| compound | symmetry | case | theory | result |
|---|---|---|---|---|
| orthorhombic SrPb3V2O8 | No. 38 | at the lattice parameters of Ba3SrV2O8 | DFT (r2SCAN) | magnetic moment per atom 0.1 Bohr magnetons per atom |
| orthorhombic ScZr2Au3Al3 | No. 38 | (001)-plane biaxial strain: -1% | DFT (r2SCAN) | maximum distance from Zr to its first-shell neighbors 3.589 Å; εzz (z normal to the (001) plane) 0.900 % |